Calculated properties

gaseous AlCl(PH3), name: chloro(phosphine)aluminium | binary-encounter-Bethe (BEB) theory on Hartree-Fock orbitals with an ωB97M-V threshold (remark: not checked against measurements) | maximum total ionisation cross section by electron impact: 11.7 Å² | electron kinetic energy at the ionisation cross-section peak (E_peak): 58 eV